DFT results

HSE06 hybrid DFT run on beta-Si3N4 (space group No. 176), H–vacancy defect pair (H(i)–V(N)), charge -1, spin 1/2, on the N site with 3 Si at a mean 1.74 Å, about C1 symmetry, nucleus: N with 3 Si at 1.71 to 1.77 Å, 3.91 Å from the atom with the most spin (remark: this charge is never the stable one) finished: principal ¹⁴N hyperfine value (smallest in size) = 22.5 MHz, principal ¹⁴N hyperfine value (middle in size) = 22.7 MHz, principal ¹⁴N hyperfine value (largest in size) = 28.3 MHz, core-polarization part of the isotropic ¹⁴N hyperfine coupling = -1.33 MHz